Calculated properties

We ran GLLB-SC on Ge4Se3S (space group R3m) and found that its reciprocal of the direction-averaged inverse hole effective mass is 0.209 m_0. When Pb6Te2SeS3 (space group C2/m) is calculated with PBEsol (remark: doubtful), the reciprocal of the direction-averaged inverse hole effective mass is 0.104 m_0. We ran optB86b-vdW on a 2D sheet of rhombohedral moly disulfide (2 layers) and found that its reciprocal of the direction-averaged inverse hole effective mass is 0.986 m_0. When a 2D sheet of ordered GaTe0.125Se0.375S0.5 is calculated with PBE, the reciprocal of the direction-averaged inverse hole effective mass is 0.281 m_0. When Pb2CaWO6 (space group I4/m) is calculated with PBEsol, the reciprocal of the direction-averaged inverse hole effective mass is 0.732 m_0 and the highest Gamma-point phonon wavenumber of the calculated cell is 805.8 cm^-1. We ran PBE on La4N3H2F (space group P2/m) (remark: doubtful) and found that its reciprocal of the direction-averaged inverse hole effective mass is 1.154 m_0. When a sheet of Bi2InSbS2Te4 (space group Pm) (2 layers) is calculated with PBE+D3(BJ) (remark: doubtful), the reciprocal of the direction-averaged inverse hole effective mass is 0.424 m_0. When a sheet of MoO2Br2 (space group Cc) (2 layers) is calculated with vdW-DF2 (remark: doubtful), the reciprocal of the direction-averaged inverse hole effective mass is 1.259 m_0.